DFT results

Q: What does r2SCAN meta-GGA give for KBC4O8 (Cmcm, #63)?
A: The shear modulus is 9.1 GPa, the elastic modulus (E) is 23.2 GPa, the Poisson ratio is 0.27, the calculated density is 2.03 g/cm³, the hydrostatic bulk modulus is 14.5 GPa and the Ranganathan–Ostoja-Starzewski anisotropy index is 8.8.

Task: estimate the HSE06 hybrid DFT result for PdRb2I3Br (Amm2, #38).
Answer: calculated direct band gap 2.03 eV, calculated band gap in the presence of spin-orbit coupling 1.70 eV and calculated smallest same-k valence-to-conduction gap with SOC 1.92 eV

Q: What does r2SCAN meta-GGA give for Sn3Zr5Mg (P63/mcm, #193) (remark: metallic, and in good metals electrons carry most of the heat)?
A: The bulk/shear modulus ratio is 2.20, the longitudinal sound velocity v_L is 4.90 km s⁻¹, the transverse elastic wave velocity v_t is 2.61 km s⁻¹, the mean acoustic wave velocity is 2.92 km s⁻¹, the θ_Debye is 310 K and the glass limit of κ_lat is 0.72 W/m·K.

Task: estimate the r2SCAN meta-GGA result for ZnIr2Ta (I4/mmm, #139).
Answer: interband imaginary permittivity ε″ at 0.5 eV 3.5, interband imaginary permittivity ε″ at 0.75 eV 4.7, interband imaginary permittivity ε″ at 1 eV 6.8, interband imaginary permittivity ε″ at 1.25 eV 10, interband imaginary permittivity ε″ at 1.5 eV 13 and interband imaginary permittivity ε″ at 2 eV 18

Q: What does r2SCAN meta-GGA give for SnAg2Ca (Pmmn, #59)?
A: The bulk modulus B_0 is 39 GPa.

Q: What does r2SCAN meta-GGA give for In3RhSc2YGe2 (Amm2, #38)?
A: The CIE L* is 76, the color coordinate a* is 0.00, the color parameter b* is -2 and the C* is 2.

Task: estimate the r2SCAN meta-GGA result for Rh3BaSi2 (P6/mmm, #191).
Answer: average Bader volume of Ba 22.4 Å3, average Bader volume of Rh 19.0 Å3 and average Bader volume of Si 12.3 Å3

Task: estimate the r2SCAN meta-GGA result for alpha′H-dicalcium silicate.
Answer: 3p orbital population per Si atom (occupied states) 0.9, DOS-weighted average of E − E_VBM over occupied Si 3p states -3.64 eV, 2p orbital population per O atom (occupied states) 5.3 and DOS-weighted average of E − E_VBM over occupied O 2p states -2.09 eV

Task: estimate the HSE06 hybrid DFT result for Ca2Rb3Cl2F5 (I4/mmm, #139).
Answer: calculated E_gap 6.94 eV

Task: estimate the r2SCAN meta-GGA result for CuPt2Zr (Pmmn, #59).
Answer: 4d orbital population per Zr atom (occupied states) 3.0, occupied Zr 4d band center relative to the Fermi level -3.18 eV, 5d orbital population per Pt atom (occupied states) 9.0, occupied Pt 5d band center relative to the Fermi level -3.61 eV, 3d orbital population per Cu atom (occupied states) 9.7 and occupied Cu 3d band center relative to the Fermi level -2.87 eV

Task: estimate the r2SCAN meta-GGA result for SnIn2Ba8 (C2/m, #12).
Answer: 5p orbital population per Ba atom (occupied states) 6.0, occupied Ba 5p band center relative to the Fermi level -14.58 eV, 5s orbital population per In atom (occupied states) 1.7, occupied In 5s band center relative to the Fermi level -4.88 eV, 5p orbital population per In atom (occupied states) 3.7 and occupied In 5p band center relative to the Fermi level -0.81 eV

Q: What does r2SCAN+rVV10 give for Sn2InMgSe5 (Cmc21, #36)?
A: The calculated E_gap is 0.00 eV.

Task: estimate the r2SCAN+rVV10 result for Na3AmI6 (C2).
Answer: 6d orbital population per Am atom (occupied states) 2.0, 5f orbital population per Am atom (occupied states) 6.4, DOS-weighted average of E − E_VBM over occupied Am 5f states -0.81 eV, 5p orbital population per I atom (occupied states) 5.4 and DOS-weighted average of E − E_VBM over occupied I 5p states -1.48 eV

Q: What does r2SCAN+rVV10 give for CeSrRb2S4 (P2/m, #10)?
A: The electron effective mass is 30.00 m_e.

Task: estimate the r2SCAN meta-GGA result for Cd2PtBa (Cmcm, #63).
Answer: wavelength at the reflectance minimum 400 nm and R at the reflectance dip 45 %

Q: What does r2SCAN+rVV10 give for Ba3Li4Sb4 (Immm, #71)?
A: The average Bader charge of Li is 0.86 e, the average Bader charge of Ba is 1.25 e and the average Bader charge of Sb is -1.80 e.